DFT results

monoclinic LiCrW$_2$O$_8$ (C2/c, #15) by r²SCAN+U -> density of states effective mass for electrons 6.9 m0, N$_C$ (300 K) 4.6e+20 per cm³, separation between the lowest conduction band and the next one of the same spin 0.13 eV, hole effective mass m$_p$* 10 m0, hole density-of-states effective mass 9.8 m0, VB effective density of states at room temperature 7.7e+20 per cm³
monoclinic LiTlNpBr$_5$ (C2/c, #15) by r²SCAN+rVV10 -> density of states effective mass for electrons 18 m0, N$_C$ (300 K) 2e+21 per cm³, separation between the lowest conduction band and the next one of the same spin 0.00 eV, separation between E$_c$↑ and E$_c$↓ 0.68 eV, hole effective mass m$_p$* 8.0 m0, hole density-of-states effective mass 4.7 m0
rhombohedral RbNF$_6$ (R$\bar{3}$, #148) by DFT-r2SCAN -> density of states effective mass for electrons 2.0 m0, N$_C$ (300 K) 7e+19 per cm³, CB1–CB2 separation 3.87 eV, splitting of the top two valence bands 0.00 eV
monoclinic NbI$_3$ (C2/m, #12) by r²SCAN+rVV10 -> density of states effective mass for electrons 10 m0, N$_C$ (300 K) 8.3e+20 per cm³, separation between the lowest conduction band and the next one of the same spin 0.00 eV, hole effective mass m$_p$* 0.84 m0, hole density-of-states effective mass 2.8 m0, VB effective density of states at room temperature 1.1e+20 per cm³
trigonal Fr$_3$P$_2$Cl$_9$ (P$\bar{3}$m1, #164) by r²SCAN+rVV10 -> density of states effective mass for electrons 2.2 m0, N$_C$ (300 K) 8.1e+19 per cm³, CB1–CB2 separation 0.08 eV, hole effective mass m$_p$* 1.0 m0, hole density-of-states effective mass 1.1 m0, VB effective density of states at room temperature 2.7e+19 per cm³
orthorhombic SrBi$_3$CuS$_6$ (Pmc2$_1$, #26) by DFT-r2SCAN -> density of states effective mass for electrons 0.88 m0, N$_C$ (300 K) 2.1e+19 per cm³, CB1–CB2 separation 0.16 eV, hole effective mass m$_p$* 2.2 m0, hole density-of-states effective mass 3.8 m0, VB effective density of states at room temperature 1.8e+20 per cm³
cubic Ce$_2$MnO$_4$ (Fd$\bar{3}$m, #227) by r²SCAN+U -> density of states effective mass for electrons 0.55 m0, N$_C$ (300 K) 1e+19 per cm³, separation between the lowest conduction band and the next one of the same spin 0.67 eV, hole effective mass m$_p$* 9.7 m0, hole density-of-states effective mass 18 m0, VB effective density of states at room temperature 1.9e+21 per cm³
monoclinic RbVF$_4$ (C2/c, #15) by r²SCAN+U -> density of states effective mass for electrons 31 m0, N$_C$ (300 K) 4.3e+21 per cm³, separation between the lowest conduction band and the next one of the same spin 0.00 eV, separation between E$_c$↑ and E$_c$↓ 1.22 eV, hole effective mass m$_p$* 9.7 m0, hole density-of-states effective mass 6.5 m0
monoclinic BaIrCl$_6$ (C2/c, #15) by r²SCAN+rVV10 -> density of states effective mass for electrons 15 m0, N$_C$ (300 K) 1.5e+21 per cm³, separation between the lowest conduction band and the next one of the same spin 0.00 eV, hole effective mass m$_p$* 7.4 m0, hole density-of-states effective mass 5.6 m0, VB effective density of states at room temperature 3.3e+20 per cm³
monoclinic Tm$_2$S$_3$ (P2$_1$/m, #11) by DFT-r2SCAN -> density of states effective mass for electrons 0.85 m0, N$_C$ (300 K) 2e+19 per cm³, CB1–CB2 separation 0.61 eV, hole effective mass m$_p$* 0.77 m0, hole density-of-states effective mass 1.3 m0, VB effective density of states at room temperature 3.6e+19 per cm³
orthorhombic BaSnS$_2$ (Pnma, #62) by r²SCAN+rVV10 -> density of states effective mass for electrons 1.5 m0, N$_C$ (300 K) 4.6e+19 per cm³, CB1–CB2 separation 0.00 eV, hole effective mass m$_p$* 0.86 m0, hole density-of-states effective mass 0.97 m0, VB effective density of states at room temperature 2.4e+19 per cm³
Cs3TlNp2O9 (P-3m1) by DFT-r2SCAN -> density of states effective mass for electrons 33 m0, N$_C$ (300 K) 4.7e+21 per cm³, CB1–CB2 separation 0.00 eV, hole effective mass m$_p$* 1.5 m0, hole density-of-states effective mass 1.4 m0, VB effective density of states at room temperature 4.1e+19 per cm³
triclinic Rb$_4$CuCo$_2$O$_7$ (P$\bar{1}$, #2) by r²SCAN+U -> density of states effective mass for electrons 17 m0, N$_C$ (300 K) 1.8e+21 per cm³, separation between the lowest conduction band and the next one of the same spin 0.00 eV, hole effective mass m$_p$* 11 m0, hole density-of-states effective mass 11 m0, VB effective density of states at room temperature 9.1e+20 per cm³
Ca2NbVO6 (P-1) by r²SCAN+U -> density of states effective mass for electrons 1.9 m0, N$_C$ (300 K) 6.3e+19 per cm³, separation between the lowest conduction band and the next one of the same spin 0.63 eV, hole effective mass m$_p$* 6.3 m0, hole density-of-states effective mass 11 m0, VB effective density of states at room temperature 8.8e+20 per cm³
CsRbOsO4 (I-4) by r²SCAN+rVV10 -> density of states effective mass for electrons 3.9 m0, N$_C$ (300 K) 2e+20 per cm³, CB1–CB2 separation 0.23 eV, hole effective mass m$_p$* 18 m0, hole density-of-states effective mass 25 m0, VB effective density of states at room temperature 3.1e+21 per cm³
orthorhombic RbLa$_2$AgS$_4$ (Cmcm, #63) by r²SCAN+rVV10 -> density of states effective mass for electrons 1.3 m0, N$_C$ (300 K) 3.7e+19 per cm³, CB1–CB2 separation 0.00 eV, hole effective mass m$_p$* 1.3 m0, hole density-of-states effective mass 2.0 m0, VB effective density of states at room temperature 7.2e+19 per cm³